Crystal  Space group  Case  Theory  Mean C–Al distance (defect C to 2 Al neighbours) [Å]
α-Al2O3  R-3c  C on O's site next to Hf on Al's site, charge 0, C1 symmetry  RPBE at r2SCAN's lattice  1.909